Simulation summary

[r2SCAN meta-GGA] sulvanite-type Cu3NbSe4 (remark: without LO-TO splitting): highest optical phonon frequency at Γ = 316 1/cm
[PET-OMAD-S (machine-learned potential)] YSc4N5 (Immm) (remark: without LO-TO splitting): highest optical phonon frequency at Γ = 645 1/cm